formula & system & theory & remark & result \\
\hline
Si-O cleavage by aqueous HF/CH3COOH in a Si(OH)3-OSi(OH)3 cluster representing SiO2 & 3 more waters included explicitly, 1 mol dm⁻³ etchant with its components already associated, proceeds associatively & ωB97M-V/SMD//B3LYP-D4 & this method missed its lab check; the change with temperature is unreliable & ΔG‡ at 80 °C (maximum rise in G from the reactants or any prior minimum) 62.2 kJ/mol; per-bond log10 TST rate (rate in s⁻¹) for 1 M preassociated etchant at T = 80 °C 3.7 \\
hydrolysis of Si(OSiH3)F2–OSiH3 (a cluster mimicking SiO2) at the Si–O bond promoted by NH3(aq) & with 3 extra explicit water molecules and 1 M etchant, via an associative route & ωB97M-V/SMD//B3LYP-D4 & this method missed its lab check; the change with temperature is unreliable & ΔG‡ at 80 °C (maximum rise in G from the reactants or any prior minimum) 59.5 kJ/mol; log10 of the Eyring rate constant per bond (s⁻¹) at 80 °C and 1 M etchant 4.1 \\
Si-Si scission by NH3(aq) (Si model cluster: Si(SiH3)(OH)2-SiH3) & with 3 extra explicit water molecules and 1 M etchant, via an associative route & ωB97M-V/SMD//B3LYP-D4 & this method missed its lab check; the change with temperature is unreliable & ΔG‡ at 80 °C (maximum rise in G from the reactants or any prior minimum) 100.5 kJ/mol; log10 of the Eyring rate constant per bond (s⁻¹) at 80 °C and 1 M etchant -2.0 \\
HF-mediated Si–N bond cleavage in the Si(NH2)2(OH)-NH2 cluster model of SiN_x in water & with 3 extra explicit water molecules and 1 M etchant, via an associative route & ωB97M-V/SMD//B3LYP-D4 & this method missed its lab check; the change with temperature is unreliable; ωB97M-V's Si-N barriers are far below those from measured etch rates & ΔG‡ at 80 °C (maximum rise in G from the reactants or any prior minimum) 19.3 kJ/mol; log10 of the Eyring rate constant per bond (s⁻¹) at 80 °C and 1 M etchant 10.0 \\
aqueous cleavage of the Si-H bond of Si(OH)-H on an edge of a ten-atom cage cut from silicon and capped with H, as on a (100) face (a cluster model of silicon) by HF2⁻ & with 3 extra explicit water molecules and 1 M etchant, via an associative route & ωB97M-V/SMD//B3LYP-D4 & this method missed its lab check; the change with temperature is unreliable & ΔG‡ at 80 °C (maximum rise in G from the reactants or any prior minimum) 85.5 kJ/mol; log10 of the Eyring rate constant per bond (s⁻¹) at 80 °C and 1 M etchant 0.2 \\
acid hydrolysis of the Al–N bond in the AlN cluster model Al(OH)2(H2O)-NHAl(OH)2(H2O) by aqueous H3O⁺ & hydrolysis in 1 M etchant with 3 extra explicit solvent waters & ωB97M-V/SMD//B3LYP-D4 & this method missed its lab check; the change with temperature is unreliable; the metal has fewer neighbors than in many solids, so may react far more easily than its film; the metal may hold too few waters; ωB97M-V's barriers on metals are below measured ones; forms with a further bridge, which can be much lower, were left out & ΔG‡ at 80 °C (maximum rise in G from the reactants or any prior minimum) 61.6 kJ/mol; log10 of the Eyring rate constant per bond (s⁻¹) at 80 °C and 1 M etchant 3.8; ΔG‡ at 160 °C (maximum rise in G from the reactants or any prior minimum) 63.4 kJ/mol; log10 of the Eyring rate constant per bond (s⁻¹) at 160 °C and 1 M etchant 5.3 \\
NH2OH-induced Si-O bond rupture in the Si(OH)F2-OSiH3 cluster model of SiO2 in aqueous media with the reagent's O as the donor atom & with 3 extra explicit water molecules and 1 M etchant, via an associative route & ωB97M-V/SMD//B3LYP-D4 & this method missed its lab check; the change with temperature is unreliable & Gibbs free energy barrier at 80 °C (largest rise from the reactants or any preceding minimum, including off-path minima) 69.8 kJ/mol; log10 of the Eyring rate constant per bond (s⁻¹) at 80 °C and 1 M etchant 2.5 \\
acid-promoted hydrolysis of the Si–C linkage in Si(OH)3–CH2SiH3 (model compound for SiC or SiCO) with aqueous H3O⁺ & explicit solvation by 4 extra waters, 1 molar etchant, direct channel, not via an adduct & ωB97M-V/SMD//B3LYP-D4 & this method missed its lab check; the change with temperature is unreliable; probably too high, as the hydronium must stay beside the bond & ΔG‡ at 80 °C (maximum rise in G from the reactants or any prior minimum) 172.0 kJ/mol; log10 of the Eyring rate constant per bond (s⁻¹) at 80 °C and 1 M etchant -12.6; ΔG‡ at 160 °C (maximum rise in G from the reactants or any prior minimum) 188.3 kJ/mol; log10 of the Eyring rate constant per bond (s⁻¹) at 160 °C and 1 M etchant -9.8 \\
the aqueous cleavage of the Si-N bond of Si(NH2)2F-NHSiH3 (a cluster model of silicon nitride) by H3PO4 & no further explicit waters, etchant at 1 mol/L, associative path & ωB97M-V/SMD//B3LYP-D4 & this method missed its lab check; the change with temperature is unreliable; probably overstates the barrier, as another protonated group would leave first; ωB97M-V's Si-N barriers are far below those from measured etch rates & Gibbs free energy barrier at 80 °C (largest rise from the reactants or any preceding minimum, including off-path minima) 51.6 kJ/mol; log10 of the Eyring rate constant per bond (s⁻¹) at 80 °C and 1 M etchant 5.2; Gibbs free energy barrier at 160 °C (largest rise from the reactants or any preceding minimum, including off-path minima) 50.8 kJ/mol; log10 of the Eyring rate constant per bond (s⁻¹) at 160 °C and 1 M etchant 6.8 \\
aqueous cleavage of the Si-O bond of Si(OSi(OH)3)(OH)2-OSi(OH)3 (a cluster model of SiO2) by HF & with 3 extra explicit water molecules and 1 M etchant, via an associative route & ωB97M-V/SMD//B3LYP-D4 & this method missed its lab check; the change with temperature is unreliable & ΔG‡ at 80 °C (maximum rise in G from the reactants or any prior minimum) 61.7 kJ/mol; log10 of the Eyring rate constant per bond (s⁻¹) at 80 °C and 1 M etchant 3.7 \\
scission of the Si-N bond of Si(OH)2F-NHSiH3 (a Si3N4 model cluster) by OH⁻ in aqueous solution & with 3 extra explicit water molecules and 1 M etchant, via an associative route & ωB97M-V/SMD//B3LYP-D4 & this method missed its lab check; the change with temperature is unreliable; ωB97M-V's Si-N barriers are far below those from measured etch rates & ΔG‡ at 80 °C (maximum rise in G from the reactants or any prior minimum) 51.3 kJ/mol; log10 of the Eyring rate constant per bond (s⁻¹) at 80 °C and 1 M etchant 5.3 \\
scission of the Si-N bond of Si(NH2)3-NH2 (a Si3N4 model cluster) by OH⁻ in aqueous solution & with 3 extra explicit water molecules and 1 M etchant, via an associative route & ωB97M-V/SMD//B3LYP-D4 & this method missed its lab check; the change with temperature is unreliable; ωB97M-V's Si-N barriers are far below those from measured etch rates & ΔG‡ at 80 °C (maximum rise in G from the reactants or any prior minimum) 81.6 kJ/mol; log10 of the Eyring rate constant per bond (s⁻¹) at 80 °C and 1 M etchant 0.8 \\
the aqueous oxidation of the Ge-H bond of GeH2(GeH3)-H (a cluster model of germanium) by peracetic acid & 3 further explicit waters, etchant at 1 mol/L, one-step oxidation & ωB97M-V/SMD//B3LYP-D4 & this method missed its lab check; the change with temperature is unreliable; B3LYP-D4 and ωB97M-V disagree, so the saddle may be misplaced; probably too high, as this functional overestimates saddles with a long O-O bond; ωB97M-V's barriers for Ge and SiGe are far above those from measured etch rates & ΔG‡ at 80 °C (maximum rise in G from the reactants or any prior minimum) 138.8 kJ/mol; log10 of the Eyring rate constant per bond (s⁻¹) at 80 °C and 1 M etchant -7.7 \\
the aqueous cleavage of the Si-H bond of Si(OH)-H on an edge of a ten-atom cage cut from silicon and capped with H, as on a (100) face (a cluster model of silicon) by water & 3 further explicit waters, in pure water, associative path & ωB97M-V/SMD//B3LYP-D4 & this method missed its lab check; the change with temperature is unreliable & ΔG‡ at 80 °C (maximum rise in G from the reactants or any prior minimum) 116.9 kJ/mol; log10 of the Eyring rate constant per bond (s⁻¹) in pure water at 80 °C -4.4; ΔG‡ at 160 °C (maximum rise in G from the reactants or any prior minimum) 132.1 kJ/mol; log10 of the Eyring rate constant per bond (s⁻¹) in pure water at 160 °C -3.0 \\
acid hydrolysis of the Si–O bond in the SiO2 cluster model Si(OH)2F-OSiH3 by aqueous H3O⁺ & with 3 extra explicit water molecules and 1 M etchant, via an associative route & ωB97M-V/SMD//B3LYP-D4 & this method missed its lab check; the change with temperature is unreliable; probably too high, as the hydronium must stay beside the bond & ΔG‡ at 80 °C (maximum rise in G from the reactants or any prior minimum) 98.5 kJ/mol; log10 of the Eyring rate constant per bond (s⁻¹) at 80 °C and 1 M etchant -1.7; ΔG‡ at 160 °C (maximum rise in G from the reactants or any prior minimum) 116.9 kJ/mol; log10 of the Eyring rate constant per bond (s⁻¹) at 160 °C and 1 M etchant -1.1 \\
Hf–O bond cleavage by H3PO4 in the hafnium silicate cluster model HfF3-OSi(OH)3 in aqueous solution & plus 3 explicit H2O, etchant conc. 1 M, route beginning with attachment of the incoming group to the metal & ωB97M-V/SMD//B3LYP-D4 & this method missed its lab check; the change with temperature is unreliable; rough, as its top isn't a saddle; the metal has fewer neighbors than in many solids, so may react far more easily than its film; the metal may hold too few waters; ωB97M-V's barriers on metals are below measured ones; forms with a further bridge, which can be much lower, were left out & ΔG‡ at 80 °C (maximum rise in G from the reactants or any prior minimum) 65.3 kJ/mol; log10 of the Eyring rate constant per bond (s⁻¹) at 80 °C and 1 M etchant 3.2; ΔG‡ at 160 °C (maximum rise in G from the reactants or any prior minimum) 66.4 kJ/mol; log10 of the Eyring rate constant per bond (s⁻¹) at 160 °C and 1 M etchant 5.0 \\
cleavage of the Si–N bond by aqueous F⁻ in the Si(NH2)3-NHBH2 cluster model of SiBN & with 3 extra explicit water molecules and 1 M etchant, via an associative route & ωB97M-V/SMD//B3LYP-D4 & this method missed its lab check; the change with temperature is unreliable; ωB97M-V's Si-N barriers are far below those from measured etch rates & ΔG‡ at 80 °C (maximum rise in G from the reactants or any prior minimum) 127.4 kJ/mol; log10 of the Eyring rate constant per bond (s⁻¹) at 80 °C and 1 M etchant -6.0 \\
aqueous-phase Si–N bond cleavage by H2O, aided by H3PO4, in the SiO_xN_y model cluster Si(OSiH3)(NH2)2-NHSiH3 & with 3 extra explicit water molecules and 1 M etchant, via an associative route & ωB97M-V/SMD//B3LYP-D4 & this method missed its lab check; the change with temperature is unreliable; probably overstates the barrier, as another protonated group would leave first; ωB97M-V's Si-N barriers are far below those from measured etch rates & Gibbs free energy barrier at 80 °C (largest rise from the reactants or any preceding minimum, including off-path minima) 93.5 kJ/mol; log10 of the Eyring rate constant per bond (s⁻¹) at 80 °C and 1 M etchant -1.0; Gibbs free energy barrier at 160 °C (largest rise from the reactants or any preceding minimum, including off-path minima) 92.6 kJ/mol; log10 of the Eyring rate constant per bond (s⁻¹) at 160 °C and 1 M etchant 1.8 \\
acid hydrolysis of the Ge–O bond in the GeO2 cluster model Ge(OH)F2-OGe(OH)3 by aqueous H3O⁺ & with 3 extra explicit water molecules and 1 M etchant, via an associative route & ωB97M-V/SMD//B3LYP-D4 & this method missed its lab check; the change with temperature is unreliable; probably too high, as the hydronium must stay beside the bond & ΔG‡ at 80 °C (maximum rise in G from the reactants or any prior minimum) 65.9 kJ/mol; log10 of the Eyring rate constant per bond (s⁻¹) at 80 °C and 1 M etchant 3.1; ΔG‡ at 160 °C (maximum rise in G from the reactants or any prior minimum) 85.2 kJ/mol; log10 of the Eyring rate constant per bond (s⁻¹) at 160 °C and 1 M etchant 2.7 \\
the aqueous oxidation of the Ge-Si bond of Ge(GeH3)2(OH)-SiH3 (a cluster model of SiGe) by H2O2 & 3 further explicit waters, etchant at 1 mol/L, multistep oxidation & ωB97M-V/SMD//B3LYP-D4 & this method missed its lab check; the change with temperature is unreliable; ωB97M-V's barriers for Ge and SiGe are far above those from measured etch rates & ΔG‡ at 80 °C (maximum rise in G from the reactants or any prior minimum) 106.3 kJ/mol; log10 of the Eyring rate constant per bond (s⁻¹) at 80 °C and 1 M etchant -2.9 \\
the aqueous cleavage of the Ge-S bond of Ge(OH)3-SGeH3 (a cluster model of sulfur-passivated germanium) by HF2⁻ & 3 further explicit waters, etchant at 1 mol/L, associative path & ωB97M-V/SMD//B3LYP-D4 & this method missed its lab check; the change with temperature is unreliable & ΔG‡ at 80 °C (maximum rise in G from the reactants or any prior minimum) 73.9 kJ/mol; log10 of the Eyring rate constant per bond (s⁻¹) at 80 °C and 1 M etchant 1.9 \\
the aqueous oxidation of the Si-H bond of Si(SiH3)3-H (a cluster model of silicon) by H2O2 with F⁻ & 3 further explicit waters, etchant at 1 mol/L, its parts already together, multistep oxidation & ωB97M-V/SMD//B3LYP-D4 & this method missed its lab check; the change with temperature is unreliable & ΔG‡ at 80 °C (maximum rise in G from the reactants or any prior minimum) 135.9 kJ/mol; per-bond log10 TST rate (rate in s⁻¹) for 1 M preassociated etchant at T = 80 °C -7.2 \\
aqueous cleavage of the Ga-O bond of Ga(OH)2(H2O)-OZn(OH)(H2O)2 (a cluster model of an oxide of In, Ga, Zn or Sn, such as IGZO or ITO) by F⁻ & plus 3 explicit H2O, etchant conc. 1 M, route beginning with attachment of the incoming group to the metal & ωB97M-V/SMD//B3LYP-D4 & this method missed its lab check; the change with temperature is unreliable; the metal has fewer neighbors than in many solids, so may react far more easily than its film; the metal may hold too few waters; ωB97M-V's barriers on metals are below measured ones; forms with a further bridge, which can be much lower, were left out & ΔG‡ at 80 °C (maximum rise in G from the reactants or any prior minimum) 40.3 kJ/mol; log10 of the Eyring rate constant per bond (s⁻¹) at 80 °C and 1 M etchant 6.9 \\
the aqueous cleavage of the Si-O bond of Si(OSiH3)2(OH)-OSiH3 (a cluster model of SiO2) by OH⁻ & 3 further explicit waters, etchant at 1 mol/L, associative path & ωB97M-V/SMD//B3LYP-D4 & this method missed its lab check; the change with temperature is unreliable & ΔG‡ at 80 °C (maximum rise in G from the reactants or any prior minimum) 74.7 kJ/mol; log10 of the Eyring rate constant per bond (s⁻¹) at 80 °C and 1 M etchant 1.8 \\